DFT results

DFT-HSE06 gives antiperovskite K3OI a calculated least direct gap of 2.37 eV.
DFT-HSE06 predicts that Pr2(CN2)NBr in Cmmm (remark: 4f levels left out) has a calculated least direct gap of 3.21 eV and a calculated band gap with spin-orbit coupling of 2.43 eV.